Calculated properties

AuNi2La6 [Immm]
functional: r²SCAN
formation energy per atom: -0.34 eV atom⁻¹

AlSr2SbS5 [Cmc21]
functional: r²SCAN
formation energy per atom: -1.55 eV atom⁻¹

Ru2Zn3Sn2 [Pnma]
functional: r²SCAN
formation energy per atom: -0.19 eV atom⁻¹

Ti3PtTe6 [R-3]
functional: r²SCAN
formation energy per atom: -0.70 eV atom⁻¹